Calculated properties

[DFT (PBEsol)] AuBe (P213), (001) surface, 9.3 Å film: mean distance to the nearest neighbour = 2.390 Å, distance between the film's outermost nuclei = 7.676 Å, shortest distance between two atoms = 2.331 Å
[DFT (PBEsol)] ZrHfSe4 (No. 119), (100) facet, film 7.9 angstroms in thickness: mean distance to the nearest neighbour = 2.544 Å, distance between the film's outermost nuclei = 6.425 Å, shortest distance between two atoms = 2.465 Å